Calculated properties

Formula	Space group	System	Theory	Remark	Total energy per unit length of dislocation line, E_core + Eel + ESF, As/In core average [eV/Å]
As1 In1	F-43m	Shockley partial of 30° character, Burgers vector 1/6⟨112⟩, line along ⟨110⟩, glide plane (111), core structure: glide set, with its core atoms paired along the line, dipole array with cores 21 Å apart	LAK on r²SCAN geometries	not checked against measurements; the cell has little or no gap, so it may not be converged	0.335